formula  symmetry  case  functional  result
InK4Br5  I4/m, No. 87  -  the Bethe-Salpeter equation (on r2SCAN's bands)  binding energy of the lowest singlet exciton by the Bethe-Salpeter equation 1.132 eV; height of the first bright exciton above the lowest singlet 0.000 meV; separation of the lowest singlet from the first that isn't dark 0.000 meV; total oscillator strength of the first bright exciton 2.04 per nm³; best-polarised oscillator strength of the first bright exciton 6.1 per nm³; height of the lowest singlet exciton above the lowest triplet 534.0 meV
SbOF  Aem2, No. 39  -  the Bethe-Salpeter equation (on r2SCAN's bands)  binding energy of the lowest singlet exciton by the Bethe-Salpeter equation 0.644 eV; height of the first bright exciton above the lowest singlet 0.000 meV; total oscillator strength of the first bright exciton 0.24 per nm³; best-polarised oscillator strength of the first bright exciton 0.7 per nm³; height of the lowest singlet exciton above the lowest triplet 481.3 meV
CsInSiF6  P3m1  -  the Bethe-Salpeter equation (on r2SCAN's bands)  binding energy of the lowest singlet exciton by the Bethe-Salpeter equation 1.669 eV; height of the first bright exciton above the lowest singlet 0.000 meV; separation of the lowest singlet from the first that isn't dark 0.000 meV; total oscillator strength of the first bright exciton 4.46 per nm³; best-polarised oscillator strength of the first bright exciton 13.4 per nm³; height of the lowest singlet exciton above the lowest triplet 1979.0 meV
CrAuRbO4  Cmcm, No. 63  -  the Bethe-Salpeter equation (on r2SCAN's bands)  binding energy of the lowest singlet exciton by the Bethe-Salpeter equation 0.691 eV; separation of the lowest singlet from the first that isn't dark 294 meV; height of the lowest singlet exciton above the lowest triplet 151.8 meV
CsTiOF3  P-62m  -  the Bethe-Salpeter equation (on r2SCAN's bands)  binding energy of the lowest singlet exciton by the Bethe-Salpeter equation 1.775 eV; height of the first bright exciton above the lowest singlet 38 meV; separation of the lowest singlet from the first that isn't dark 38 meV; total oscillator strength of the first bright exciton 1.35 per nm³; best-polarised oscillator strength of the first bright exciton 4.0 per nm³; height of the lowest singlet exciton above the lowest triplet 105.6 meV
MgBAsO4  Pnma  -  the Bethe-Salpeter equation (on r2SCAN's bands)  binding energy of the lowest singlet exciton by the Bethe-Salpeter equation 1.348 eV; height of the first bright exciton above the lowest singlet 0.000 meV; separation of the lowest singlet from the first that isn't dark 0.000 meV; total oscillator strength of the first bright exciton 1.10 per nm³; best-polarised oscillator strength of the first bright exciton 3.3 per nm³; height of the lowest singlet exciton above the lowest triplet 1080.1 meV
alpha-AlLiO2  R-3m, No. 166  gap: G0W0  the Bethe-Salpeter equation (on r2SCAN's bands)  binding energy of the lowest singlet exciton by the Bethe-Salpeter equation 0.786 eV; height of the first bright exciton above the lowest singlet 0.000 meV; separation of the lowest singlet from the first that isn't dark 0.000 meV; height of the lowest singlet exciton above the lowest triplet 271.7 meV
Rb3GeS3  C2/m  -  the Bethe-Salpeter equation (on r2SCAN's bands)  binding energy of the lowest singlet exciton by the Bethe-Salpeter equation 0.791 eV; height of the first bright exciton above the lowest singlet 0.000 meV; separation of the lowest singlet from the first that isn't dark 0.000 meV; total oscillator strength of the first bright exciton 0.55 per nm³; best-polarised oscillator strength of the first bright exciton 1.7 per nm³; height of the lowest singlet exciton above the lowest triplet 357.1 meV
Sn2NaF5  Ccce, No. 68  -  the Bethe-Salpeter equation (on r2SCAN's bands)  binding energy of the lowest singlet exciton by the Bethe-Salpeter equation 0.870 eV; height of the first bright exciton above the lowest singlet 0.000 meV; total oscillator strength of the first bright exciton 5.33 per nm³; best-polarised oscillator strength of the first bright exciton 16.0 per nm³; height of the lowest singlet exciton above the lowest triplet 545.2 meV
Li12P4O14S2  Cm, No. 8  gap: G0W0  the Bethe-Salpeter equation (on r2SCAN's bands)  binding energy of the lowest singlet exciton by the Bethe-Salpeter equation 2.177 eV; height of the lowest singlet exciton above the lowest triplet 585.0 meV
Ta2Zn2Mg2O9  P-3c1, No. 165  gap: G0W0  the Bethe-Salpeter equation (on r2SCAN's bands)  binding energy of the lowest singlet exciton by the Bethe-Salpeter equation 0.914 eV; height of the first bright exciton above the lowest singlet 142 meV; separation of the lowest singlet from the first that isn't dark 91 meV; total oscillator strength of the first bright exciton 0.11 per nm³; best-polarised oscillator strength of the first bright exciton 0.3 per nm³; height of the lowest singlet exciton above the lowest triplet 126.8 meV
CsRb(N3)2  P4/mcc  gap: G0W0  the Bethe-Salpeter equation (on r2SCAN's bands)  binding energy of the lowest singlet exciton by the Bethe-Salpeter equation 3.347 eV; height of the first bright exciton above the lowest singlet 2375 meV; height of the lowest singlet exciton above the lowest triplet 1062.0 meV
scheelite-type BiAsO4  -  -  the Bethe-Salpeter equation (on r2SCAN's bands)  binding energy of the lowest singlet exciton by the Bethe-Salpeter equation 0.284 eV; height of the first bright exciton above the lowest singlet 45 meV; total oscillator strength of the first bright exciton 1.75 per nm³; best-polarised oscillator strength of the first bright exciton 5.2 per nm³
K2MgCl4  I4/mmm  gap: G0W0  the Bethe-Salpeter equation (on r2SCAN's bands)  binding energy of the lowest singlet exciton by the Bethe-Salpeter equation 1.118 eV; height of the first bright exciton above the lowest singlet 0.000 meV; total oscillator strength of the first bright exciton 5.82 per nm³; height of the lowest singlet exciton above the lowest triplet 181.9 meV
RuBa2H6  Fm-3m, No. 225  -  the Bethe-Salpeter equation (on r2SCAN's bands)  binding energy of the lowest singlet exciton by the Bethe-Salpeter equation 1.062 eV; height of the lowest singlet exciton above the lowest triplet 217.5 meV
PbSr2O3  C2, No. 5  -  the Bethe-Salpeter equation (on r2SCAN's bands)  binding energy of the lowest singlet exciton by the Bethe-Salpeter equation 0.521 eV; height of the first bright exciton above the lowest singlet 0.000 meV; total oscillator strength of the first bright exciton 0.96 per nm³; best-polarised oscillator strength of the first bright exciton 2.9 per nm³; height of the lowest singlet exciton above the lowest triplet 169.8 meV
CoZrCl7  C2/m  -  the Bethe-Salpeter equation (on r2SCAN's bands)  binding energy of the lowest singlet exciton by the Bethe-Salpeter equation 2.043 eV; height of the lowest singlet exciton above the lowest triplet 594.4 meV
TaSeF3  Cc, No. 9  -  the Bethe-Salpeter equation (on r2SCAN's bands)  binding energy of the lowest singlet exciton by the Bethe-Salpeter equation 1.458 eV; height of the first bright exciton above the lowest singlet 5 meV; separation of the lowest singlet from the first that isn't dark 5 meV; total oscillator strength of the first bright exciton 0.41 per nm³; best-polarised oscillator strength of the first bright exciton 1.2 per nm³; height of the lowest singlet exciton above the lowest triplet 201.5 meV
K2S2O7  C2/c, No. 15  gap: G0W0  the Bethe-Salpeter equation (on r2SCAN's bands)  binding energy of the lowest singlet exciton by the Bethe-Salpeter equation 2.243 eV; height of the first bright exciton above the lowest singlet 1141 meV; separation of the lowest singlet from the first that isn't dark 509 meV; total oscillator strength of the first bright exciton 0.26 per nm³; best-polarised oscillator strength of the first bright exciton 0.8 per nm³; height of the lowest singlet exciton above the lowest triplet 203.6 meV
ferroelectric RbH2AsO4  -  gap: G0W0  the Bethe-Salpeter equation (on r2SCAN's bands)  binding energy of the lowest singlet exciton by the Bethe-Salpeter equation 1.725 eV; height of the first bright exciton above the lowest singlet 124 meV; separation of the lowest singlet from the first that isn't dark 0.000 meV; total oscillator strength of the first bright exciton 0.13 per nm³; best-polarised oscillator strength of the first bright exciton 0.4 per nm³; height of the lowest singlet exciton above the lowest triplet 502.2 meV
NaSrAlWO6  F-43m  -  the Bethe-Salpeter equation (on r2SCAN's bands)  binding energy of the lowest singlet exciton by the Bethe-Salpeter equation 1.015 eV; height of the lowest singlet exciton above the lowest triplet 285.9 meV
MgK2H2F2  I4/mmm, No. 139  -  the Bethe-Salpeter equation (on r2SCAN's bands)  binding energy of the lowest singlet exciton by the Bethe-Salpeter equation 1.628 eV; height of the first bright exciton above the lowest singlet 0.000 meV; total oscillator strength of the first bright exciton 8.76 per nm³; best-polarised oscillator strength of the first bright exciton 13.1 per nm³; height of the lowest singlet exciton above the lowest triplet 760.3 meV
Cs2ZnCl4  Pnma  -  the Bethe-Salpeter equation (on r2SCAN's bands)  binding energy of the lowest singlet exciton by the Bethe-Salpeter equation 1.049 eV; height of the first bright exciton above the lowest singlet 0.000 meV; separation of the lowest singlet from the first that isn't dark 0.000 meV; total oscillator strength of the first bright exciton 1.65 per nm³; best-polarised oscillator strength of the first bright exciton 5.0 per nm³; height of the lowest singlet exciton above the lowest triplet 385.5 meV
CrHgO4  Pmn21, No. 31  -  the Bethe-Salpeter equation (on r2SCAN's bands)  binding energy of the lowest singlet exciton by the Bethe-Salpeter equation 1.133 eV; height of the first bright exciton above the lowest singlet 163 meV; separation of the lowest singlet from the first that isn't dark 163 meV; total oscillator strength of the first bright exciton 0.40 per nm³; best-polarised oscillator strength of the first bright exciton 1.2 per nm³; height of the lowest singlet exciton above the lowest triplet 282.4 meV
BiMoO7I  P3, No. 143  -  the Bethe-Salpeter equation (on r2SCAN's bands)  binding energy of the lowest singlet exciton by the Bethe-Salpeter equation 1.076 eV; height of the first bright exciton above the lowest singlet 138 meV; total oscillator strength of the first bright exciton 0.27 per nm³; best-polarised oscillator strength of the first bright exciton 0.4 per nm³; height of the lowest singlet exciton above the lowest triplet 479.3 meV
TaHgO3  C2/m, No. 12  -  the Bethe-Salpeter equation (on r2SCAN's bands)  binding energy of the lowest singlet exciton by the Bethe-Salpeter equation 0.635 eV; height of the first bright exciton above the lowest singlet 0.000 meV; total oscillator strength of the first bright exciton 6.03 per nm³; best-polarised oscillator strength of the first bright exciton 18.1 per nm³; height of the lowest singlet exciton above the lowest triplet 488.2 meV
ZrCu2Cl6  P-1, No. 2  -  the Bethe-Salpeter equation (on r2SCAN's bands)  binding energy of the lowest singlet exciton by the Bethe-Salpeter equation 0.474 eV; height of the lowest singlet exciton above the lowest triplet 37.4 meV
TiOF2  P4mm, No. 99  -  the Bethe-Salpeter equation (on r2SCAN's bands)  binding energy of the lowest singlet exciton by the Bethe-Salpeter equation 2.359 eV; height of the first bright exciton above the lowest singlet 1040 meV; separation of the lowest singlet from the first that isn't dark 0.000 meV; total oscillator strength of the first bright exciton 0.18 per nm³; best-polarised oscillator strength of the first bright exciton 0.3 per nm³; height of the lowest singlet exciton above the lowest triplet 320.3 meV
K3IF2  P-3m1, No. 164  -  the Bethe-Salpeter equation (on r2SCAN's bands)  binding energy of the lowest singlet exciton by the Bethe-Salpeter equation 0.721 eV; height of the lowest singlet exciton above the lowest triplet 45.9 meV
CoPS4  C2/m, No. 12  -  the Bethe-Salpeter equation (on r2SCAN's bands)  binding energy of the lowest singlet exciton by the Bethe-Salpeter equation 0.259 eV; height of the lowest singlet exciton above the lowest triplet 247.0 meV
BaNa2H3Br  I4mm, No. 107  -  the Bethe-Salpeter equation (on r2SCAN's bands)  binding energy of the lowest singlet exciton by the Bethe-Salpeter equation 0.775 eV; height of the first bright exciton above the lowest singlet 0.000 meV; total oscillator strength of the first bright exciton 2.53 per nm³; best-polarised oscillator strength of the first bright exciton 3.8 per nm³; height of the lowest singlet exciton above the lowest triplet 246.8 meV
BPS4  I222  -  the Bethe-Salpeter equation (on r2SCAN's bands)  binding energy of the lowest singlet exciton by the Bethe-Salpeter equation 0.791 eV; height of the lowest singlet exciton above the lowest triplet 244.4 meV